First-principles data

When an ordered monolayer of the phosphonic acid C8H19O3P (R-PO(OH)2 → RPO3H* + H*, R = octyl, H* on a surface anion) on clean rutile GeO2(110) slab (4.2 molecules/nm², 3 per cell) is calculated with rev-vdW-DF2 (remark: not checked against measurements; sensitive to the slab's thickness; not every molecule is bonded to the surface; a proton has passed between the heads, so the equation gives their average form), the reaction energy per molecule relative to the uncoated surface and gas-phase molecules (negative = favorable) is -2.95 eV and the reaction energy per unit area relative to the uncoated surface and gas-phase molecules (negative = favorable) is -12.4 eV/nm².
We ran ωB97M-V//ωB97X-D3(BJ) on the gas-phase dissociation ZrH(iPr)3⁻ (rearranged) → Zr(iPr)3⁻ (rearranged) + H (remark: not checked against measurements) and found that its 0 K dissociation energy is 3.21 eV.
We ran G0W0@ωB97X-D3(BJ)//ωB97X-D3(BJ) on gaseous GeMeI (name: iodo(methyl)germanium) and found that its BE of occupied level 1 (levels counted from the highest, degeneracies grouped) is 8.8 eV, its BE of occupied level 2 (levels counted from the highest, degeneracies grouped) is 9.9 eV, its BE of occupied level 3 (levels counted from the highest, degeneracies grouped) is 11.1 eV, its BE of occupied level 4 (levels counted from the highest, degeneracies grouped) is 14.5 eV and its BE of occupied level 5 (levels counted from the highest, degeneracies grouped) is 16.0 eV.
When an O atom (bonded to 3 In; 3.18 Å from the defect) at interstitial H (charge +1; as a hydroxyl; nearest metals Zn at 2.5 Å, In at 2.7 Å, In at 2.8 Å, In at 2.8 Å and In at 3.4 Å) in a-In–Ga–Zn–O with cation ratio In:Ga:Zn = 10:1:1 is calculated with r2SCAN (remark: not checked against measurements; a learned potential made the glass; without the cell's charged background, about 0.2 eV higher per unit of positive charge; with the core hole its sign may differ), the initial-state contribution to the O 1s binding energy shift from the average over O atoms in the defect-free film is -0.46 eV and the initial-state oxygen 1s core-electron binding energy minus that of the same atom without the defect is 0.13 eV.